Computed values

Task: estimate the ωB97M-V/C-PCM//B3LYP-D4 with no outer waters result for the aqueous equilibrium [CeF6]²⁻ + F⁻ ⇌ [CeF7]³⁻ (remark: the same calculation in ωB97M-V/SMD missed its lab check).
Answer: log K for binding at 25 °C 0.4

Task: estimate the r2SCAN-D4/SMD//B3LYP-D4 with 12 explicit outer waters result for the stepwise complex formation equilibrium [NiCl2(H2O)4] + Cl⁻ ⇌ [NiCl3(H2O)3]⁻ + H2O in aqueous medium (remark: the same calculation in ωB97M-V/SMD missed its lab check; the method's mean absolute error on like measurements is 1.9 log units).
Answer: log K for binding at 25 °C -3.4

Task: estimate the ωB97M-V/C-PCM//B3LYP-D4 with no outer waters result for the aqueous equilibrium [Cu(H2O)4]⁺ + H2NSO3⁻ ⇌ [Cu(H2NSO3)(H2O)3] + H2O (ligand, in any protonation state: sulfamate) (remark: the same calculation in ωB97M-V/SMD missed its lab check).
Answer: log K for binding at 25 °C 4.4

Q: What does r2SCAN-D4/SMD//B3LYP-D4 with 12 explicit outer waters give for the aqueous complexation of the [Ga(HO2)2(H2O)4]⁺ cation by the HO2⁻ anion to produce [Ga(HO2)3(H2O)2] + 2 H2O (ligand, in any protonation state: peroxide) (remark: the same calculation in ωB97M-V/SMD missed its lab check; the method's mean absolute error on like measurements is 1.9 log units)?
A: The log K for binding at 25 °C is 0.8.

Task: estimate the ωB97M-V/SMD//B3LYP-D4 with 12 explicit outer waters plus a DLPNO-CCSD(T) correction found without them result for the aqueous complexation of the [Cu(H2O)4]⁺ cation by the C6H4NO2⁻ anion to produce [Cu(C6H4NO2)(H2O)] + 3 H2O (ligand, in any protonation state: picolinate) (remark: the same calculation in ωB97M-V/SMD missed its lab check; the method's mean absolute error on like measurements is 2.3 log units).
Answer: log K for binding at 25 °C 8.5

Q: What does PBE0-D3(BJ)/SMD//B3LYP-D4 with 12 explicit outer waters give for the stepwise complex formation equilibrium [CoCl2(H2O)4] + Cl⁻ ⇌ [CoCl3(H2O)3]⁻ + H2O in aqueous medium (remark: the same calculation in ωB97M-V/SMD missed its lab check; the method's mean absolute error on like measurements is 2.2 log units)?
A: The log K for binding at 25 °C is -3.6.

Task: estimate the PBE0-D3(BJ)/SMD//B3LYP-D4 with 12 explicit outer waters result for the complex formation equilibrium NH3 + [Mn(NH3)5(H2O)]²⁺ ⇌ [Mn(NH3)6]²⁺ + H2O in aqueous medium (remark: the same calculation in ωB97M-V/SMD missed its lab check; the method's mean absolute error on like measurements is 2.2 log units).
Answer: log K for binding at 25 °C 1.1

Task: estimate the r2SCAN-D4/SMD//B3LYP-D4 with no outer waters result for [In(H2O)6]³⁺ + C2H2N3⁻ ⇌ [In(C2H3N3)(OH)(H2O)4]²⁺ + H2O in water (ligand, in any protonation state: 1,2,3-triazole) (remark: the same calculation in ωB97M-V/SMD missed its lab check; the method's mean absolute error on like measurements is 8.8 log units).
Answer: log K for binding at 25 °C 16.4